Co$_\text{Zn}$ in AlInZnZr in Pmmm (1/8 substitution) was studied in DFT (LDA), where its D(E) averaged from about 0.4 eV below to about 0.4 eV above E$_F$ equals 0.364 states/eV per atom, its spin polarisation of the electronic states near the Fermi level equals -13.00 %, its cell spin magnetic moment equals 0.993 Bohr magnetons and its largest single-site spin moment (m$_{max}$) equals 0.949 Bohr magnetons.
Within r2SCAN+SOC, W$_\text{Nb}$ in NbTiGe in I4/mmm (1/10 substitution) is found to have a D(E) averaged from about 0.4 eV below to about 0.4 eV above E$_F$ of 0.533 states/eV per atom.
Within r2SCAN+SOC, Zn$_\text{Ga}$ in ordered Ga$_{0.5}$Al$_{0.5}$As in P$\bar{3}$m1 (1/9 substitution) (remark: doubtful) is found to have a D(E) averaged from about 0.4 eV below to about 0.4 eV above E$_F$ of 0.339 states/eV per atom.
Within OFR2, Ni$_\text{Au}$ (next to 6 Ga and 3 Sc) in GaAuSc in P31m (1/9 substitution) is found to have a D(E) averaged from about 0.4 eV below to about 0.4 eV above E$_F$ of 0.328 states/eV per atom.
Pd$_{11}$SiIn$_4$ in Immm (middle pair) was studied in r2SCAN+SOC, where its D(E) averaged from about 0.4 eV below to about 0.4 eV above E$_F$ equals 0.354 states/eV per atom.
Within DFT (LDA), ZnHf$_4$N$_2$S in P$\bar{6}$m2 is found to have a D(E) averaged from about 0.4 eV below to about 0.4 eV above E$_F$ of 0.313 states/eV per atom.
Within DFT-r2SCAN, neutral Ti$_\text{V}$ in VTi$_2$B$_2$ in P4/mbm (30-atom supercell) is found to have a D(E) averaged from about 0.4 eV below to about 0.4 eV above E$_F$ of 0.854 states/eV per atom.
Neutral V$_\text{Ir}$ in Ir$_2$CaSrSi$_2$ in P4mm (24-atom supercell) was studied in DFT-PBEsol, where its D(E) averaged from about 0.4 eV below to about 0.4 eV above E$_F$ equals 0.525 states/eV per atom.
Within DFT-PBEsol, PbSnCu$_8$Pt$_6$ in P$\bar{1}$ is found to have a D(E) averaged from about 0.4 eV below to about 0.4 eV above E$_F$ of 0.354 states/eV per atom and an enthalpy of mixing ΔH$_{mix}$ from the C2/m end members Pt$_3$Cu$_4$Sn and Pt$_3$Cu$_4$Pb of 1.063 meV atom⁻¹.
S$_\text{Se}$ in Co$_2$NiSe$_4$ in I4$_1$/amd (1/16 substitution) was studied in DFT-HSE06, where its D(E) averaged from about 0.4 eV below to about 0.4 eV above E$_F$ equals 0.380 states/eV per atom.
Si$_\text{In}$ in fluorite-type In$_2$Pt (1/16 substitution) was studied in DFT-HSE06, where its D(E) averaged from about 0.4 eV below to about 0.4 eV above E$_F$ equals 0.361 states/eV per atom.
Neutral Mn$_\text{P}$ in RhMnCaP$_2$ in I$\bar{4}$m2 (25-atom supercell) was studied in DFT-PBEsol (remark: doubtful), where its D(E) averaged from about 0.4 eV below to about 0.4 eV above E$_F$ equals 0.619 states/eV per atom, its spin polarisation of the electronic states near the Fermi level equals 10.48 %, its cell spin magnetic moment equals 1.774 Bohr magnetons and its largest single-site spin moment (m$_{max}$) equals 2.631 Bohr magnetons.
Within TM, neutral V$_\text{La}$ in GaPdLaN in P4/nmm (32-atom supercell) is found to have a D(E) averaged from about 0.4 eV below to about 0.4 eV above E$_F$ of 0.324 states/eV per atom.
Mo6Ni7 in R-3m was studied in DFT (LDA), where its D(E) averaged from about 0.4 eV below to about 0.4 eV above E$_F$ equals 1.194 states/eV per atom.
Within r2SCAN+rVV10, a neutral La-on-Ba antisite in Ba2LaCo2TaO8 in P4/mmm (28-atom cell) is found to have a D(E) averaged from about 0.4 eV below to about 0.4 eV above E$_F$ of 0.194 states/eV per atom, a spin polarisation of the electronic states near the Fermi level of -61.04 %, a cell spin magnetic moment of 10.11 Bohr magnetons and a largest single-site spin moment (m$_{max}$) of 2.362 Bohr magnetons.
Within DFT-PBEsol, Zr$_\text{La}$ (20-fold site) in NiPt$_2$La in C2/m (1/9 substitution) is found to have a D(E) averaged from about 0.4 eV below to about 0.4 eV above E$_F$ of 0.769 states/eV per atom, a cell spin magnetic moment of 0.000 Bohr magnetons and a largest single-site spin moment (m$_{max}$) of 0.000 Bohr magnetons.
Within r2SCAN+D3(BJ), I$_\text{Se}$ (site 3 of 4) in VW$_3$Se$_8$ in P$\bar{6}$m2 (1/24 substitution) is found to have a D(E) averaged from about 0.4 eV below to about 0.4 eV above E$_F$ of 0.202 states/eV per atom, a spin polarisation of the electronic states near the Fermi level of -21.55 %, a cell spin magnetic moment of 2.684 Bohr magnetons and a largest single-site spin moment (m$_{max}$) of 0.953 Bohr magnetons.
A neutral Ru-on-Pt antisite (5-fold site) in Ca2RuPt3Si4 in P-4m2 (30-atom cell) was studied in optB88-vdW, where its D(E) averaged from about 0.4 eV below to about 0.4 eV above E$_F$ equals 0.434 states/eV per atom.
W$_5$Nb$_3$ in Im$\bar{3}$m was studied in r2SCAN+rVV10, where its D(E) averaged from about 0.4 eV below to about 0.4 eV above E$_F$ equals 0.502 states/eV per atom.
Within rev-vdW-DF2, HfSe$_3$ in P2$_1$/m (remark: doubtful) is found to have a D(E) averaged from about 0.4 eV below to about 0.4 eV above E$_F$ of 0.160 states/eV per atom.
Within DFT-r2SCAN, SnIn$_3$Au$_3$ in R$\bar{3}$ is found to have a D(E) averaged from about 0.4 eV below to about 0.4 eV above E$_F$ of 0.379 states/eV per atom.
Au$_\text{Cu}$ in CuO in P4$_2$/mmc (1/16 substitution) was studied in TM, where its D(E) averaged from about 0.4 eV below to about 0.4 eV above E$_F$ equals 0.556 states/eV per atom.
Ti$_3$HfN in Pmn2$_1$ was studied in DFT-r2SCAN, where its D(E) averaged from about 0.4 eV below to about 0.4 eV above E$_F$ equals 0.721 states/eV per atom.
In$_4$Ag$_6$Sr in P3 was studied in DFT-HSE06, where its D(E) averaged from about 0.4 eV below to about 0.4 eV above E$_F$ equals 0.342 states/eV per atom.